crystal; case; functional; remark; classical barrier for electron capture at charge state +2 (configuration-coordinate diagram) [eV]
low quartz (SiO2); germanium incorporated on the silicon sublattice complexed with a missing oxygen atom (Ge_Si–v_O), overall spin moment 0 μB when the defect charge is +2, 1 μB when it is +1; HISS; "one charge is never the lowest (negative U); an unsure charge correction; the carrier changes its orbital on the way; one vibration describes it poorly; from an extrapolated curve; such barriers missed their lab check, and real ones can be far lower"; 0.46